DFT results

Q: What does r2SCAN ΔSCF give for an O atom (neighbours Ga at 1.87 Å (which has 5 O), In at 2.09 Å (4 O), In at 2.19 Å (5 O); 1.52 Å from the defect) at an O vacancy (charge +2; the missing O was bonded to 2 In, 1 Ga and 1 Zn; nearest metals In at 2.1 Å, Zn at 2.4 Å, Ga at 2.4 Å, In at 2.7 Å and In at 3.5 Å) in amorphous InGaZnO_x (In/Ga/Zn molar ratio 2/1/1) (remark: not checked against measurements; a learned potential made the glass; the structure isn't a minimum in HSE06; without the cell's charged background, about 0.2 eV higher per unit of positive charge)?
A: The O 1s chemical shift in binding energy, referenced to the average of all O sites in the defect-free film is 0.63 eV.

Task: estimate the HSE06 ΔSCF result for an O atom (bonded to 2 Al at 1.69 to 1.71 Å with an angle of 121°; 2.5 Å into the amorphous Al2O3 from the interface) in a stack of Al<sub>2</sub>O<sub>3</sub>-on-silicon system with (001) substrate orientation (remark: atoms' shifts narrowly missed their lab check; one small model of the interface).
Answer: O 1s CLS vs. mean BE inside a-Al<sub>2</sub>O<sub>3</sub> -1.16 eV

Task: estimate the LAK ΔSCF on r2SCAN geometries result for an O atom (neighbours In at 2.17 Å (which has 6 O), In at 2.18 Å (6 O), In at 2.20 Å (5 O), In at 2.24 Å (4 O); 3.14 Å from the defect) at an O vacancy holding one H (charge -1; as H on metal; the missing O was bonded to 4 In; nearest metals In at 2.1 Å, In at 2.3 Å, In at 2.3 Å, In at 2.6 Å and Ga at 3.1 Å) in amorphous indium-gallium oxide (1:1 In:Ga) (remark: not checked against measurements; a learned potential made the glass; it may ionize in a larger cell; metals trap two of the electrons, and in HSE06 such forms are almost never as stable as charge +1; without the cell's charged background, about 0.2 eV higher per unit of positive charge).
Answer: O 1s chemical shift in binding energy, referenced to the average of all O sites in the defect-free film 0.01 eV

Q: What does HSE06 ΔSCF give for an O atom (bonded to 3 Zr at 2.08 to 2.11 Å; 4.3 Å into the amorphous ZrO2 from the interface) in a stack of all-amorphous ZrO<sub>2</sub>-on-SiO<sub>2</sub> stack (remark: atoms' shifts narrowly missed their lab check; one small model of the interface)?
A: The O 1s CLS vs. mean BE inside a-ZrO<sub>2</sub> is -0.39 eV.

Task: estimate the HSE06 ΔSCF on r2SCAN geometries result for an O atom (neighbours Zn at 2.04 Å (which has 5 O), In at 2.08 Å (5 O), In at 2.14 Å (6 O), Zn at 2.22 Å (5 O)) in amorphous indium-zinc oxide (2:1 In:Zn) (defect-free, quenched sample 1) (remark: not checked against measurements; a learned potential made the glass).
Answer: O 1s chemical shift in binding energy, referenced to the average of all O sites in the defect-free film -0.50 eV

Q: What does r2SCAN ΔSCF on r2SCAN+rVV10 geometries give for an O atom (bonded to H and C, and to Ta of the surface) of intact adsorbed MeOH on clean c-TaN(100) with a distorted structure (coverage 0.65 per nm²) (remark: not checked against measurements; the thin slab distorts; the surface is metastable, as it has a lower form; the slab is probably too thin, so it may be 0.4 eV off)?
A: The core-level O 1s binding-energy shift (relative to O bonded to H and C in gaseous MeOH, after adding the adsorbate-free surface's work function) is -1.20 eV, the initial-state part of the O 1s shift (relative to O bonded to H and C in gaseous MeOH, after adding the adsorbate-free surface's work function) is 2.00 eV and the final-state (screening) part of the O 1s shift (relative to O bonded to H and C in gaseous MeOH, after adding the adsorbate-free surface's work function) is -3.20 eV.

Q: What does r2SCAN ΔSCF on HSE06 geometries give for an O atom (bonded to 1 H at 0.97 Å and 2 Hf at 2.06 to 2.17 Å; bonded to the added H; 0.5 Å into the monoclinic HfO2 from the interface) at an O vacancy with added 2 H (charge +4; 0.9 Å into the amorphous SiO2 from the interface) in a stack of m-HfO<sub>2</sub>(001) on a-SiO<sub>2</sub> (remark: atoms' shifts narrowly missed their lab check; one small model of the interface; includes a wider rearrangement of the stack; atoms move off their sites; the passivant doesn't stay bonded at the defect; the defect has rebonded away from its first site)?
A: The O 1s binding energy shift with respect to the average peak position within the monoclinic HfO<sub>2</sub> without the defect is 2.88 eV.

Q: What does LAK ΔSCF on r2SCAN geometries give for an O atom (neighbours Ga at 1.84 Å (which has 4 O), Ga at 1.86 Å (5 O), In at 2.16 Å (5 O); 2.59 Å from the defect) at interstitial H (charge -1; as H on metal; nearest metals Zn at 1.7 Å, In at 1.9 Å, Zn at 2.7 Å, In at 2.9 Å and Ga at 3.3 Å) in glassy InGaZnO<sub>4</sub> (remark: not checked against measurements; a learned potential made the glass; usually not the lowest form at this charge; includes a lasting rearrangement of the glass; without the cell's charged background, about 0.2 eV higher per unit of positive charge)?
A: The O 1s chemical shift in binding energy, referenced to the average of all O sites in the defect-free film is 0.46 eV.